Q: What does r2SCAN meta-GGA give for Sc3InN4 (P2/c)?
A: The lattice parameter along the a axis is 5.561 Å, the lattice parameter b is 6.438 Å and the c lattice constant is 5.581 Å.

Task: estimate the PBEsol+D3(BJ) result for a free-standing 2D crystal of H2CdO2 (P-3m1) (1 layer).
Answer: conduction-band effective mass 0.40 mₑ